{"formula": "Sn4Ru4Sr3", "sg": "I-42m", "case": "neutral interstitial Sr, pure-element reservoirs, 33-atom supercell", "xc": "HSE06", "remark": "doubtful: it includes the strain energy of another functional's geometry", "formation enthalpy [eV]": 2.52}
{"formula": "PdTiGe", "sg": "P63mc", "xc": "LDA", "density of electronic states g(E) within roughly 0.2 eV on either side of the Fermi level [states/eV per atom]": 0.393}